r²SCAN+rVV10 run on otherwise bare GaSb(110), reaction AsH2C(CH3)3(g) + Cl* → AsHC(CH3)3* + HCl(g) (exchange with a surface group; the molecule's H atom bonds to the surface group's Cl atom, and the rest of the molecule stays on the surface) at a surface Ga atom, a neighbouring Sb bears H, 1.58 nm² cell finished: Bader charge of the reacting Cl atom at the transition state = -0.36 e, Bader charge of the reacting As atom at the transition state = 0.22 e, Bader charge of the reacting H atom at the transition state = 0.33 e